Calculated properties

According to DFT-PBEsol, Ga2InScO6 [R3] (uniaxial strain ε = +2% along [1-100]) has a strain energy E_s of 2.760 meV per atom and an applied uniaxial stress (σ > 0 for tension) of 4.193 GPa. At the PET-OMAD-S+D3(BJ) (machine-learned potential) level, Sc3AlN4 [P4/mmm] (+1.2% uniaxial strain along [110]) shows a strain energy E_s of 1.864 meV per atom and an applied uniaxial stress (σ > 0 for tension) of 4.686 GPa. According to DFT-r2SCAN, TiZr2Pb3O9 [Amm2] (-3% (100) biaxial strain) has a strain energy E_s of 19.20 meV per atom and a mean in-plane stress σ_∥ (positive = tensile) of -8.065 GPa. According to DFT-PBE, ordered In0.75Ga0.25As [R3m] (uniaxial strain ε = +3.6% along [0001]) has a strain energy E_s of 9.673 meV per atom and an applied uniaxial stress (σ > 0 for tension) of 3.055 GPa. According to SevenNet-l3i5 (machine-learned potential), Zn2MgO3 [P3m1] (biaxially strained by +2.25% in the (0001) plane, cell otherwise fixed) has a strain energy E_s of 10.97 meV per atom and a mean in-plane stress σ_∥ (positive = tensile) of 6.046 GPa. According to PET-OMat-S+D3(BJ) (machine-learned potential), GeSi2N4 [P21/m] (uniaxial strain ε = +0.8% along [010]) has a strain energy E_s of 0.939 meV per atom and an applied uniaxial stress (σ > 0 for tension) of 3.406 GPa. At the DFT-PBE level, TiHf2SiO8 [Cmm2] (biaxially strained by +2% in the (100) plane, cell otherwise fixed) (remark: doubtful) shows a strain energy E_s of 15.25 meV per atom. According to GFN1-xTB (tight binding), Ti3CN2 [P-3m1] (+1.6% (0001) biaxial strain) has a strain energy E_s of 7.010 meV per atom and a mean in-plane stress σ_∥ (positive = tensile) of 6.559 GPa. According to PET-MAD-S 1.6 (machine-learned potential), NbTiHfN3 [P3m1] (-1.6% (0001) biaxial strain) has a strain energy E_s of 5.419 meV per atom and a mean in-plane stress σ_∥ (positive = tensile) of -5.123 GPa. According to DFT-PBE, Hf3Sn3N8 [R-3m] (-2% biaxial strain in the (11-20) plane) has a strain energy E_s of 12.76 meV per atom and a mean in-plane stress σ_∥ (positive = tensile) of -7.660 GPa. At the PET-OMat-S (machine-learned potential) level, Al2NP [P3m1] (-1.2% biaxial strain in the (0001) plane) shows a strain energy E_s of 2.622 meV per atom and a mean in-plane stress σ_∥ (positive = tensile) of -2.265 GPa. At the EAM (force field) level, PtCo2Fe [Pmm2] (+2.4% [010] uniaxial strain, lateral dimensions fixed) shows a strain energy E_s of 6.967 meV per atom and an applied uniaxial stress (σ > 0 for tension) of 7.569 GPa.